Computed values

## arsenious oxide (As2O3) (Pccn)
DFT-PBE results
computed min. direct gap: 2.960 eV
experimental value: As2O3 (monoclinic, P21/c): band gap = 4.0 eV

## SiC (P3m1)
DFT-r2SCAN results
computed min. direct gap: 3.296 eV
experimental value: SiC (3C, F-43m): smallest direct gap = 6.0 eV (298 K)